* Ca3SbCl9 in Pm-3m: r2SCAN+rVV10 enthalpy of formation -2.10 eV per atom
* Mg3VO4 in P2/c, double counting: following, kelvin: 600: PBEsol+DMFT at 600 K, paramagnetic charge gap of the paramagnetic DMFT solution 3.6 eV, largest PM-state long-lived site magnetic moment along one axis calculated with DMFT 2.9 μB, highest DMFT-calculated instantaneous local moment along the quantization axis 2.98 μB
* CoKO2 in I-42d: HSE06 hybrid DFT total magnetic moment per atom 0.00 μB/atom
* KFe(CN2)2 in I-42d: r2SCAN meta-GGA largest local moment 3.52 μB, Js 0.00 T, energy of the lowest non-ferromagnetic order relative to the ferromagnetic state -196 meV per magnetic atom
* Fe3GeAs2 in P-62m: r2SCAN meta-GGA crystal density 7.21 g/cm^3, energy relative to the most stable decomposition products 78 meV/atom, E_coh 3.96 eV per atom, DOS at the Fermi level 0.47 per eV per atom
* CuCsSe4 in P21: r2SCAN meta-GGA O2 uptake by weight in the first reaction step 6.2 %
* InLiK2Sb2 in Ibam: HSE06 hybrid DFT theoretical Eg^dir 0.98 eV
* TaLu3O7 in P-1: r2SCANh enthalpy of formation -3.69 eV per atom